First-principles data

Calculations on an O atom (bonded to 1 In and 3 Zn; 2.84 Å from the defect) at interstitial H (charge +1; as a hydroxyl; nearest metals Zn at 2.4 Å, In at 2.6 Å, In at 2.7 Å, In at 2.7 Å and Zn at 3.0 Å) in amorphous In-Zn mixed oxide with a molar In-to-Zn ratio of 2:1 with LAK on r²SCAN geometries (remark: such values missed their lab check; a learned potential made the glass; includes a lasting rearrangement of the glass) yield a quadrupole coupling C_Q of ¹⁷O of 4.50 MHz.